First-principles data

| Crystal | Space group | Case | Theory | Remark | Result |
|---|---|---|---|---|---|
| gaseous SnF4(OMe2) | - | name: (dimethyl ether)tetrafluorotin | binary-encounter-Bethe (BEB) theory on Hartree-Fock orbitals with an ωB97M-V threshold | this method missed its lab check | peak total electron-impact ionisation cross-section 12.7 Å² |
| clean (010) surface of β-Ga2O3 | - | C atom (bonded to 2 H, O and C) of intact adsorbed EtOH, areal coverage of 0.73 per square nanometer | r2SCAN on r2SCAN+rVV10 geometries | the surface is metastable, as it has a lower form | C Bader charge (ground state) 0.52 e; final-state Bader charge of C, including the core-hole charge -0.58 e; ΔN_Bader of the adsorbate (core-hole state minus ground state, overestimates charge transfer) 0.15 |
| amorphous InGa3Zn2O8 with an amorphous HfO2 overlayer | - | Zn atom (bonded to 4 O at 1.94 to 2.09 Å; 4.7 Å from the defect's centre; 0.5 Å into the amorphous InGa3Zn2O8 from the interface) at an O vacancy with added H (charge +3; 4.2 Å into the amorphous InGa3Zn2O8 from the interface) in a stack | hybrid DFT (HSE06) | one small model of the interface; includes a wider rearrangement of the stack; atoms move off their sites; the passivant doesn't stay bonded at the defect | net charge on Zn from ground-state IAO population analysis 1.49 e |
| NaCl-type Zn0.67Mg0.33O with Ti on 4.17% of cation sites, compensated by 4.17% cation-site vacancies | - | fully relaxed, single Zn28Mg16Ti2O48 SQS | HSE06 on r2SCAN+rVV10 geometries | the same calculation in r2SCAN+rVV10 missed its lab check | energy above the wurtzite phase 51.5 meV per formula unit |
| Ni | Fm-3m | freestanding NW (wire axis ∥ [100], D = 0.73 nm), 14-atom repeat unit | DFT-PBEsol | a lower magnetic state may have been missed | largest atomic moment, m_max 0.81 μ_B; minimum local magnetic moment (negative if antiparallel to the largest) 0.67 μ_B; net magnetic moment per 14-atom cell (sum of atomic moments) 10.30 μ_B |
| H_i defect in amorphous In-Al-Zn oxide, cation ratio In:Al:Zn = 3:1:2 | - | sample #1 (154 atoms), Fermi level at the CBM, relative to ½H2 | HSE06 (relaxed in HSE06) | a learned potential made the glass; not checked against measurements; includes a lasting rearrangement of the glass | ΔEf of OH adjacent to two trapped electrons at its lowest-energy site (q = -1) -0.04 eV |
| rutile SnO2 | P42/mnm | Al on Sn's site next to Al on Sn's site, charge 0, spin 1, about C1 symmetry, nucleus: Sn with 6 O at 2.05 to 2.21 Å, 2.21 Å from the atom with the most spin | r2SCAN on HSE06 geometries | the isotropic part lacks core polarization | a_iso(¹¹⁹Sn) 91.1 MHz; ¹¹⁹Sn dipolar hyperfine coupling T (A∥ = a_iso + 2T) 3.74 MHz |
| gas-phase addition reaction Ru[C(CH2)3](CO)2 + GeH4 → RuH(GeH3)[C(CH2)3](CO)2 | - | tmm: trimethylenemethane | ωB97X-D3(BJ) | a species has a lower, rearranged form; the bond is only partly broken in the product | 298 K reaction entropy at 1 bar -144.6 J/(mol K); ΔZPE_rxn 8.3 kJ/mol |
| a single Ag adatom on monolayer WS2 under 3% of biaxial tension | - | - | rev-vdW-DF2 | the same calculation in r2SCAN+rVV10 missed its lab check on barriers | activation energy for adatom hopping along the easiest direction 0.057 eV |
| C-substituted GaAlAs2 (P-4m2, 12.5% of the Ga sublattice, dopant concentration 1.4×10²¹ cm⁻³) | - | ordered alloy, periodic dopants in charge state q = 0, undoped lattice parameters from r2SCAN, w/o SOC | TASK on r2SCAN geometries | not checked against measurements; its carriers are neither clearly free nor bound | total magnetic moment per dopant 0.71 μ_B; magnetic moment of the carbon atom 0.12 μ_B; contribution of C's neighbours to the magnetic moment 0.14 μ_B |
| alpha-Al2O3 | R-3c | Ni_Al center, charge -2, spin 1/2, about C1 symmetry, nucleus: O with 3 Al at 1.79 to 1.88 Å and 1 Ni at 1.97 Å, 1.97 Å from the atom with the most spin | r2SCAN on HSE06 geometries | in a test radical the isotropic part was over 25% off the all-electron value | ¹⁷O Fermi contact term -22.5 MHz; anisotropic ¹⁷O hyperfine coupling constant b (A∥ = a + 2b) -5.40 MHz |
| elementary step HCOOH* → HCOO* + H* on the Ru(10-15) surface precovered by 1.2 chd nm⁻² | - | 1.69 nm² cell, chd: 1,3-cyclohexadiene | optB88-vdW//rev-vdW-DF2 | the same calculation in rev-vdW-DF2 missed its lab check on clean surfaces' barriers; the clean surface's cell may differ in width | change in apparent activation energy relative to the clean surface, both measured from the gas phase 0.02 eV |
| wurtzite CdS | P63mc | Er on Cd's site | r2SCAN+rVV10 | - | erbium Bader net charge at a total defect charge of +1 1.94 e |
| reaction SiH3N(CH3)2* → N(CH3)2* + SiH3* on Si-terminated NbSi2(10-12) precovered with 3.9 N(CH3)2 per nm² | - | 1.53 nm² of surface per periodic cell | RPBE//rev-vdW-DF2 | the layer rearranges into a higher form than its reference, and a lower one may exist; the barrier may be far too high, as the top wasn't joined to the reactant; a lower path, on which other bonds change too, may exist; no saddle, as the path falls straight to the products | top of the proposed energy profile, with the gas-phase reactant as the zero of energy 2.66 eV |
| amorphous In-Ga oxide (In:Ga = 3:1) | - | In atom (neighbours O at 2.08, 2.08, 2.14, 2.18 and 2.29 Å; nearest metal In at 3.11 Å; 3.27 Å from the defect) at an O vacancy with one H 3.2 Å away (charge 0; as H on metal; the missing O was bonded to 4 In; the metals nearest to the vacant site are In at 1.9 Å, In at 2.0 Å, In at 2.4 Å, In at 3.8 Å and In at 3.8 Å) | LAK on r2SCAN geometries | a learned potential made the glass; it may ionize in a larger cell; this form is never the stable one in HSE06 | atomic s spin population ρs in the PAW sphere 0.006 electrons; p component of the local spin magnetization in the PAW sphere 0.004 electrons; on-site d spin population (PAW sphere) 0.001 electrons |
| clean (001)-oriented monoclinic HfO2 surface | - | surface Hf atom (bonded to 5 O, and to C of the adsorbate; 0.7 Å below the adsorbate-free surface's top heavy atom) beside intact adsorbed InMe3, areal coverage of 0.95 per square nanometer | r2SCAN+rVV10 | the surface is metastable, as it has a lower form | smallest bonded Hf–O distance 2.01 angstrom; distance from Hf to its farthest bonded O neighbor 2.58 angstrom; surface–adsorbate Hf–C bond length 2.38 angstrom |